Simulation summary

HF-dosed-and-adsorbed Si(100)(2×1)-H (one H atop each dimer atom, 3.4 HF taken up per nm²), reaction HF(g) → HF(surface, split or whole), 1.18 nm² supercell / RPBE//r2SCAN+rVV10 (remark: r2SCAN+rVV10 missed its lab check on metals; a rebuilt layer, which a real surface needn't reach) / mean reaction energy (from 2.5 per nm² up to this coverage) -0.74 eV
initially bare Ru(10-10), after adsorbing 4.4 Cl per nm², reaction 1/2 Cl2(g) → Cl(surface), 0.92 nm² cell / rev-vdW-DF2//r2SCAN+rVV10 (remark: r2SCAN+rVV10 missed its lab check; its electronic state is in doubt; r2SCAN+rVV10's magnetism here may be an artefact) / mean reaction energy (from zero up to this coverage) -2.64 eV / mean reaction energy (from 2.2 per nm² up to this coverage) -2.66 eV
reconstructed clean β-Si3N4(0001) surface after adsorption of 5.3 Cl/nm², reaction Cl(g) → Cl(surface), 1.50 nm² supercell / RPBE//r2SCAN+rVV10 (remark: not checked against measurements; a rebuilt layer, which a real surface needn't reach; its edge-sharing tetrahedra may be unusually reactive) / mean reaction energy (from zero up to this coverage) -3.10 eV
bare ZrN(100) following chlorine adsorption, 14.3 × 10¹⁴ cm⁻² Cl added, reaction Cl(g) → Cl(surface), 0.84 nm² supercell / RPBE//r2SCAN+rVV10 (remark: not checked against measurements; a rebuilt layer, which a real surface needn't reach; its electronic state is in doubt; the slab may be too thin; this coverage is unstable against its neighbours, or a lower structure was missed) / mean reaction energy (from zero up to this coverage) -3.18 eV
pristine CoSi2(111) slab with Si-Co-Si trilayer termination after S adsorption at 8.2 per nm², reaction 1/2 S2(g) → S(surface), 1.10 nm² supercell / RPBE//r2SCAN+rVV10 (remark: not checked against measurements; a rebuilt layer, which a real surface needn't reach) / mean reaction energy (from zero up to this coverage) -1.59 eV / mean reaction energy (from 3.6 per nm² up to this coverage) -1.63 eV